Calculated properties

At the PBE+D3 level, the InGa₂PSb₂ (010) surface (Imm2) (8.6 Å thick film) (remark: doubtful: it includes the strain energy of another functional's geometry) shows a surface energy of 0.67 J/m².
According to AM05, the (001) surface of CdO (Fm-3m) (21.5 Å film) (remark: doubtful: it includes the strain energy of another functional's geometry) has a surface energy of 0.64 J/m². In experiments on CdO (Fm-3m), the mean surface energy is 0.5 J/m² (rough surface enthalpy from heat of dissolution of powder, heat of solution calorimetry).
According to EAM (force field), the CoFe (112̄0) surface (P6̄m2) (6.1 Å thick film) has a surface energy of 2.02 J/m².
At the DFT (PBEsol) level, the (100) surface of LaCu2Si2 (I4/mmm) (4.1 Å film) shows a surface energy of 1.59 J/m².
At the DFT (PBE) level, the orthorhombic palladium monosilicide (010) surface (3.5 Å thick film) (remark: doubtful: it includes the strain energy of another functional's geometry) shows a surface energy of 1.49 J/m².
According to DFT (PBEsol), the hexagonal iron germanide (101̄0) surface (P6/mmm) (7.1 Å thick film) has a surface energy of 1.63 J/m².
At the DFT (LDA) level, the Ga₂AlP₂As (112̄0) surface (P3m1) (7.9 Å thick film) (remark: doubtful: it includes the strain energy of another functional's geometry) shows a surface energy of 0.93 J/m².
According to DFT (PBEsol), the B₂NP (112̄0) surface (R3m) (8.7 Å thick film) has a surface energy of 0.62 J/m².
At the MACE-MPA-0 (machine-learned potential) level, the CrFeCoZn (110) surface (F4̄3m) (8.2 Å thick film) shows a surface energy of 1.40 J/m².
At the DFT (LDA) level, the TiTaAl₄ (100) surface (P2/m) (18.1 Å thick film) shows a surface energy of 1.97 J/m².
According to r2SCAN+rVV10, the ordered W₀.₅Mo₀.₅Si₂ (010) surface (Cmmm) (3.9 Å thick film) (remark: doubtful: it includes the strain energy of another functional's geometry) has a surface energy of 2.78 J/m².
According to DFT (PBEsol), the Ta₂Co (101) surface (I4/mcm) (3.8 Å thick film) has a surface energy of 3.05 J/m².